{"compound": "hexagonal Ge₃C", "space_group": "P6̄m2", "method": "PET-MAD-S 1.6 (machine-learned potential)", "V/N [Å^3/atom]": 17.5}
{"compound": "kesterite-type Cu₂ZnGeTe₄", "method": "HSE06", "V/N [Å^3/atom]": 27.5}
{"compound": "K2AcScSe4", "space_group": "P2/m", "method": "r²SCAN+SOC", "V/N [Å^3/atom]": 30.5}
{"compound": "trigonal WRu₅N₃", "space_group": "P3m1", "method": "PBEsol", "V/N [Å^3/atom]": 11.0}
{"compound": "tetragonal WAl₄", "space_group": "I4/m", "method": "LDA", "V/N [Å^3/atom]": 14.8}
{"compound": "monoclinic NaY₂AgSe₄", "space_group": "P2/m", "system": "P = 2 GPa", "method": "PET-OMAD-S+D3(BJ) (machine-learned potential)", "V/N [Å^3/atom]": 22.1}
{"compound": "tetragonal Ba₃Sc₂Cu₂O₅Se₂", "space_group": "I4/mmm", "method": "HSE06", "V/N [Å^3/atom]": 17.4}
{"compound": "trigonal Os₃As₂", "space_group": "P3̄m1", "method": "LDA", "V/N [Å^3/atom]": 15.2}